r²SCAN with spin–orbit coupling gives C11H12N2O3S [P-1] a VB spin splitting of 0.00 meV, a valence-band spin-splitting coefficient α of 0.00 eV Å, a SOC-induced conduction-band spin splitting of 0.00 meV and a coefficient α of the linear-in-k spin splitting in the conduction band of 0.00 eV Å.
r²SCAN with spin–orbit coupling gives C14H8N4S6 [P-1, no. 2] a VB spin splitting of 0.00 meV, a valence-band spin-splitting coefficient α of 0.00 eV Å, a SOC-induced conduction-band spin splitting of 0.00 meV and a coefficient α of the linear-in-k spin splitting in the conduction band of 0.00 eV Å.
r²SCAN with spin–orbit coupling gives Cs3OAt [P63/mmc] a VB spin splitting of 0.00 meV, a valence-band spin-splitting coefficient α of 0.00 eV Å, a SOC-induced conduction-band spin splitting of 0.00 meV and a coefficient α of the linear-in-k spin splitting in the conduction band of 0.00 eV Å.
r²SCAN with spin–orbit coupling predicts that RbNaTl2Br4 [P2/m, no. 10] has a VB spin splitting of 0.00 meV, a valence-band spin-splitting coefficient α of 0.00 eV Å, a SOC-induced conduction-band spin splitting of 0.00 meV and a coefficient α of the linear-in-k spin splitting in the conduction band of 0.00 eV Å.